1. calcium sulfate (F-43m, #216), P = 2 GPa: PBEsol (remark: doubtful) orientationally averaged effective hole mass (harmonic average) 3.613 m0